Compound	Space group	Case	Theory	Result
Eu2MgZnAl6	C222, orthorhombic	biaxially strained by +1.5% in the (100) plane	HISS	spin polarisation in the vicinity of the Fermi level -2.67 %; largest local spin magnetic moment μ_spin 7.001 μB; energy relative to the unstrained structure 4.198 meV/atom; average of the two in-plane principal stresses (tension taken as positive) 1.989 GPa
Ca7As3O2	I4/mmm, tetragonal	-	MS-PBEl	electronic density of states near the Fermi level (within about 0.4 eV) 0.433 states/eV per atom